{"compound": "barium pernitride (BaN2)", "space_group": "C2/c", "system": "on the lattice of RaN2", "method": "r2SCAN", "average nearest-neighbor distance ⟨dNN⟩ [Å]": 1.708, "average distance from the Ba site to its 10 nearest neighbors [Å]": 3.012}
{"compound": "Na3HF2", "space_group": "P-3m1", "method": "HSE06", "remark": "doubtful: it includes the strain energy of another functional's geometry", "E_form [eV atom⁻¹]": -1.95}
{"compound": "SrYNO", "space_group": "P4/mmm", "method": "TPSS", "E_form [eV atom⁻¹]": -2.16}
{"compound": "VF2Cl2", "space_group": "P2/c", "system": "at 1.5 GPa", "method": "HSE06+D3(BJ)", "largest on-site spin moment [μ_B]": 0.985}
{"compound": "TlCu3O2", "space_group": "P-3m1", "method": "MACE-MPA-0 (machine-learned potential)", "Voigt–Reuss–Hill shear modulus [GPa]": 8.30, "isotropic Young's modulus in the Voigt–Reuss–Hill (VRH) scheme [GPa]": 22.36, "c11 [GPa]": 46.07, "c12 [GPa]": 29.40, "c13 [GPa]": 16.07, "c33 [GPa]": 24.12}
{"compound": "Al2GaAs3", "space_group": "R3", "method": "MACE-MPA-0 (machine-learned potential)", "volume per atom [Å³/atom]": 23.6}
{"compound": "Mn4CP", "space_group": "I422", "method": "PBEsol+SOC", "highest atom-resolved orbital moment mL in absolute value [μ_B]": 0.015}
{"compound": "FeCo3Mn4", "space_group": "Im-3m", "method": "PET-OMat-S (machine-learned potential)", "polycrystalline longitudinal sound velocity [km s⁻¹]": 5.821, "transverse sound velocity vt of the polycrystalline aggregate [km s⁻¹]": 3.379, "Debye temperature from elastic wave velocities [K]": 495.5}